PBEsol run on Ca2CdSeO6 [No. 148] finished: Hill-averaged shear modulus G_H = 41.03 GPa, polycrystalline Young's modulus (Hill) = 111.1 GPa, isotropic Poisson ratio (VRH) = 0.353, longitudinal wave velocity of the polycrystalline aggregate = 5.960 km s⁻¹, aggregate shear-wave velocity V_S = 2.838 km s⁻¹
MACE-MPA-0 (machine-learned potential) run on CaSc2Pt3 [No. 123] finished: Hill-averaged shear modulus G_H = 36.30 GPa, polycrystalline Young's modulus (Hill) = 96.24 GPa, single-crystal elastic constant C11 = 123.1 GPa, single-crystal elastic constant C12 = 72.08 GPa, single-crystal elastic constant C13 = 72.15 GPa, single-crystal elastic constant C33 = 151.9 GPa
PET-OMat-S (machine-learned potential) run on TaIrAl [No. 74] finished: Hill-averaged shear modulus G_H = 94.64 GPa, polycrystalline Young's modulus (Hill) = 248.4 GPa, isotropic Poisson ratio (VRH) = 0.312, longitudinal wave velocity of the polycrystalline aggregate = 4.929 km s⁻¹, aggregate shear-wave velocity V_S = 2.575 km s⁻¹, θ_D^el = 343.8 K
PBEsol run on RbCdInBr6 [No. 149] finished: Hill-averaged shear modulus G_H = 5.16 GPa, polycrystalline Young's modulus (Hill) = 13.73 GPa, single-crystal elastic constant C11 = 28.50 GPa, single-crystal elastic constant C12 = 14.68 GPa, single-crystal elastic constant C13 = 9.74 GPa
PET-OMat-S (machine-learned potential) run on La2Co4B2SiGe [No. 38] finished: Hill-averaged shear modulus G_H = 66.25 GPa, polycrystalline Young's modulus (Hill) = 166.4 GPa, highest phonon frequency at q = 0 for the cell used in the calculation = 577.0 cm-1, energy of mixing ΔE_mix (reference states: LaCo2BGe and LaCo2BSi, both in space group I4mm) = 1.881 meV atom⁻¹, isotropic Poisson ratio (VRH) = 0.256, longitudinal wave velocity of the polycrystalline aggregate = 5.387 km s⁻¹
PET-MAD-S 1.6+D3(BJ) (machine-learned potential) run on MgInAlO4 [No. 160] finished: Hill-averaged shear modulus G_H = 73.28 GPa, polycrystalline Young's modulus (Hill) = 192.9 GPa, single-crystal elastic constant C11 = 271.2 GPa, single-crystal elastic constant C12 = 141.3 GPa, single-crystal elastic constant C13 = 115.8 GPa, single-crystal elastic constant C33 = 284.6 GPa
PBEsol run on Ca2ThS4 [No. 65] finished: Hill-averaged shear modulus G_H = 26.12 GPa, polycrystalline Young's modulus (Hill) = 64.37 GPa, highest phonon frequency at q = 0 for the cell used in the calculation = 280.8 cm-1, isotropic Poisson ratio (VRH) = 0.232, longitudinal wave velocity of the polycrystalline aggregate = 4.364 km s⁻¹, aggregate shear-wave velocity V_S = 2.577 km s⁻¹
PET-OMAD-S (machine-learned potential) run on SrPtGa2Si [No. 107] finished: Hill-averaged shear modulus G_H = 36.19 GPa, polycrystalline Young's modulus (Hill) = 94.75 GPa, single-crystal elastic constant C11 = 112.7 GPa, single-crystal elastic constant C12 = 57.82 GPa, single-crystal elastic constant C13 = 67.49 GPa, single-crystal elastic constant C33 = 142.3 GPa
MACE-MPA-0 (machine-learned potential) run on NiPdAu2In8 [No. 139] finished: Hill-averaged shear modulus G_H = 22.83 GPa, polycrystalline Young's modulus (Hill) = 60.93 GPa, single-crystal elastic constant C11 = 88.12 GPa, single-crystal elastic constant C12 = 48.43 GPa, single-crystal elastic constant C13 = 47.76 GPa, single-crystal elastic constant C33 = 87.58 GPa
MACE-MPA-0 (machine-learned potential) run on WMoCoAl [F-43m] finished: Hill-averaged shear modulus G_H = 68.80 GPa, polycrystalline Young's modulus (Hill) = 188.8 GPa, single-crystal elastic constant C11 = 318.9 GPa, single-crystal elastic constant C12 = 210.6 GPa, single-crystal elastic constant C44 = 80.79 GPa, isotropic Poisson ratio (VRH) = 0.372
PET-OMAD-S (machine-learned potential) run on Hg4Zn3Se2Te5 [R3m] finished: Hill-averaged shear modulus G_H = 15.18 GPa, polycrystalline Young's modulus (Hill) = 40.98 GPa, single-crystal elastic constant C11 = 67.18 GPa, single-crystal elastic constant C12 = 32.98 GPa, single-crystal elastic constant C13 = 32.35 GPa, single-crystal elastic constant C33 = 81.73 GPa
SevenNet-0 (machine-learned potential) run on WPt2Ni2 [C2/m] (remark: doubtful: it relaxed to a cell whose proportions differ from the given one's by over 8%) finished: Hill-averaged shear modulus G_H = 59.59 GPa, polycrystalline Young's modulus (Hill) = 165.8 GPa, isotropic Poisson ratio (VRH) = 0.391, longitudinal wave velocity of the polycrystalline aggregate = 4.441 km s⁻¹, aggregate shear-wave velocity V_S = 1.877 km s⁻¹, θ_D^el = 264.9 K
PET-OMat-S (machine-learned potential) run on GeSi13 [R3m] finished: Hill-averaged shear modulus G_H = 58.89 GPa, polycrystalline Young's modulus (Hill) = 143.4 GPa, single-crystal elastic constant C11 = 171.4 GPa, single-crystal elastic constant C12 = 46.03 GPa, single-crystal elastic constant C13 = 37.00 GPa, single-crystal elastic constant C33 = 179.8 GPa
PET-OMAD-S (machine-learned potential) run on YZrGe [No. 129] finished: Hill-averaged shear modulus G_H = 40.79 GPa, polycrystalline Young's modulus (Hill) = 104.5 GPa, single-crystal elastic constant C11 = 110.3 GPa, single-crystal elastic constant C12 = 78.87 GPa, single-crystal elastic constant C13 = 45.27 GPa, single-crystal elastic constant C33 = 158.3 GPa
SevenNet-l3i5 (machine-learned potential) run on SrAu2Al3 [No. 191] finished: Hill-averaged shear modulus G_H = 18.94 GPa, polycrystalline Young's modulus (Hill) = 52.17 GPa, single-crystal elastic constant C11 = 83.25 GPa, single-crystal elastic constant C12 = 52.25 GPa, single-crystal elastic constant C13 = 65.16 GPa, single-crystal elastic constant C33 = 135.3 GPa
PET-OMat-S (machine-learned potential) run on TaNb3B4 [No. 8] finished: Hill-averaged shear modulus G_H = 192.9 GPa, polycrystalline Young's modulus (Hill) = 464.7 GPa, isotropic Poisson ratio (VRH) = 0.205, longitudinal wave velocity of the polycrystalline aggregate = 7.570 km s⁻¹, aggregate shear-wave velocity V_S = 4.614 km s⁻¹, θ_D^el = 671.8 K
SevenNet-0 (machine-learned potential) run on K2PbHfTe4 [No. 10] finished: Hill-averaged shear modulus G_H = 9.79 GPa, polycrystalline Young's modulus (Hill) = 25.66 GPa, isotropic Poisson ratio (VRH) = 0.311, longitudinal wave velocity of the polycrystalline aggregate = 2.529 km s⁻¹, aggregate shear-wave velocity V_S = 1.324 km s⁻¹, θ_D^el = 133.2 K
PBEsol run on LiAlS2 (lithium aluminum disulfide) [No. 115] finished: Hill-averaged shear modulus G_H = 20.46 GPa, polycrystalline Young's modulus (Hill) = 54.24 GPa, single-crystal elastic constant C11 = 111.8 GPa, single-crystal elastic constant C12 = 16.20 GPa, single-crystal elastic constant C13 = 36.21 GPa
vdW-DF run on pseudocubic Si3P4 [P-43m] finished: Hill-averaged shear modulus G_H = 52.63 GPa, polycrystalline Young's modulus (Hill) = 123.9 GPa, single-crystal elastic constant C11 = 115.2 GPa, single-crystal elastic constant C12 = 38.44 GPa, single-crystal elastic constant C44 = 65.02 GPa
HSE06 run on CdLa3O [No. 221] finished: Hill-averaged shear modulus G_H = 36.10 GPa, polycrystalline Young's modulus (Hill) = 90.87 GPa, single-crystal elastic constant C11 = 114.1 GPa, single-crystal elastic constant C12 = 37.11 GPa, single-crystal elastic constant C44 = 34.57 GPa, isotropic Poisson ratio (VRH) = 0.259
SevenNet-0 (machine-learned potential) run on Li2HgGeTe4 [No. 121] finished: Hill-averaged shear modulus G_H = 7.42 GPa, polycrystalline Young's modulus (Hill) = 20.09 GPa, single-crystal elastic constant C11 = 34.15 GPa, single-crystal elastic constant C12 = 24.31 GPa, single-crystal elastic constant C13 = 17.77 GPa, single-crystal elastic constant C33 = 24.86 GPa
PET-MAD-S 1.6 (machine-learned potential) run on Pb2SeS3 [No. 42] finished: Hill-averaged shear modulus G_H = 23.71 GPa, polycrystalline Young's modulus (Hill) = 61.43 GPa, highest phonon frequency at q = 0 for the cell used in the calculation = 440.5 cm-1, isotropic Poisson ratio (VRH) = 0.295, longitudinal wave velocity of the polycrystalline aggregate = 3.525 km s⁻¹, aggregate shear-wave velocity V_S = 1.900 km s⁻¹
r²SCAN run on In4PAsSb2 [P-42m] finished: Hill-averaged shear modulus G_H = 25.91 GPa, polycrystalline Young's modulus (Hill) = 66.57 GPa, single-crystal elastic constant C11 = 74.55 GPa, single-crystal elastic constant C12 = 39.98 GPa, single-crystal elastic constant C13 = 39.92 GPa, single-crystal elastic constant C33 = 75.49 GPa
PET-MAD-S 1.6 (machine-learned potential) run on Ti3Mo5 [No. 69] finished: Hill-averaged shear modulus G_H = 54.82 GPa, polycrystalline Young's modulus (Hill) = 147.9 GPa, isotropic Poisson ratio (VRH) = 0.349, longitudinal wave velocity of the polycrystalline aggregate = 5.379 km s⁻¹, aggregate shear-wave velocity V_S = 2.591 km s⁻¹, θ_D^el = 345.3 K